Formula, Symmetry, Method, Density of states at the Fermi level [per eV per atom]
monoclinic CrNi6Pt2, "C2/m, monoclinic", r²SCAN, 0.94
tetragonal Sc5HfIn4, "P4/mmm, tetragonal", r²SCAN, 0.57
CaCu5-type LaNi5, -, r²SCAN, 0.70
orthorhombic Sc5Ti, "Cmmm, orthorhombic", r²SCAN, 0.89
tetragonal Co4Rh3, "I4/mmm, tetragonal", r²SCAN, 0.92
tetragonal Mg2Pd5ZnB2, "P4/mbm, tetragonal", r²SCAN, 0.42
tetragonal CaIr4Ge2, "P4_2/mnm, tetragonal", r²SCAN, 0.36
tetragonal ScTi2Ga2, "P4/mbm, tetragonal", r²SCAN, 0.95
trigonal Ba3BiSb2O9, "P-3m1, trigonal", r²SCAN, 0.19
tetragonal LiAgF5, "I-4, tetragonal", r²SCAN, 0.071
tetragonal ordered Sr0.8Ca0.2FeO3, "P4/m, tetragonal", r2SCAN+U, 0.099
orthorhombic Rh2AlSi, "Cmcm, orthorhombic", r²SCAN, 0.31
orthorhombic BaMg2Rh, "Cmcm, orthorhombic", r²SCAN, 0.60
trigonal Ni2Pt7, "P-31m, trigonal", r²SCAN, 0.65
monoclinic Yb2YSbO6, "P2_1/c, monoclinic", r²SCAN, 0.23
BaFeIrO6, P312, r2SCAN+U, 0.14
orthorhombic CoNiPd14, "Amm2, orthorhombic", r²SCAN, 1.06
Ba3Pd8Pt, R-3m, r²SCAN, 0.82
orthorhombic Ag5Au6Zn, "Cmmm, orthorhombic", r²SCAN, 0.28
trigonal W2MoTe4S2, "P3m1, trigonal", r2SCAN+rVV10, 0.056
tetragonal W2Mo, "I4/mmm, tetragonal", r²SCAN, 0.43
orthorhombic La3Pd4Zn4, "Immm, orthorhombic", r²SCAN, 0.49
tetragonal Ca2Pd5As2, "P4/mmm, tetragonal", r²SCAN, 0.34
monoclinic Ba2Zn2Si, "C2/m, monoclinic", r²SCAN, 0.55